Q: What does PET-MAD corrected by r2SCAN, by classical dynamics at 300 K give for CaRu2C2 (space group Fddd) (temperature: 1600)?
A: The coefficient of linear thermal expansion (CLTE) at 300 K from MD simulations using a DFT-corrected machine-learning potential is 7.56 10⁻⁶/K.